DFT results

Compound & Symmetry & Case & Theory & Electronic DOS in a window of about ±0.4 eV centered on the Fermi energy [states/eV per atom] \\
\hline
SiGeS2Se2 & - & sheet & PBE+D3 & 0.170 \\
CrB-type CaSi & Cmcm & neutral N interstitial, 32-atom cell & DFT (PBE) & 0.352 \\
hexagonal MoN2Ti & P-6m2, #187 & point defect Sb_Mo, with 25% antimony & vdW-DF-cx & 0.417 \\
trigonal Hf2N6Nb3Ti & P3m1, #156 & point defect V_Ti^{×}, cell size N_atoms = 48 & r2SCAN meta-GGA & 0.304 \\
Pt2Ni2GeSi3 & Pm & neutral Si vacancy (next to 2 Ni, 4 Pt and 2 Si), 32-atom cell & r2SCAN meta-GGA & 0.255 \\
trigonal ordered W0.5Mo0.5Al5 & P312, #149 & point defect Si_Al (site 2 of 5), sublattice concentration 1/30 & DFT (PBE) & 0.202 \\
tetragonal Al4CuPt & I422, #97 & point defect Sn_Al, sublattice concentration 1/16 & DFT (PBE) & 0.356 \\
hexagonal AsTi & P63/mmc, #194 & point defect Hf_Ti, sublattice concentration 1/16 & DFT (PBE) & 0.542 \\
hP12-B2W & - & - & DFT (PBE) & 0.282 \\
orthorhombic Hg2Si2Sr & Imm2, #44 & point defect Al_Si (5-fold site), -1.2% biaxial strain in the (001) plane (indexed on the ordered cell), 7.14% Al doping & DFT (PBE) & 0.296 \\
monoclinic Hf2Si8TaTi & Pm, #6 & - & DFT-LDA & 0.343 \\
orthorhombic HfNZr & Pmn21, #31 & - & DFT (PBE) & 0.469 \\